When ZrCl2 (space group P63/mmc) is calculated with r2SCAN+D4, the modulus of rigidity is 21 GPa and the elastic modulus (E) is 53 GPa.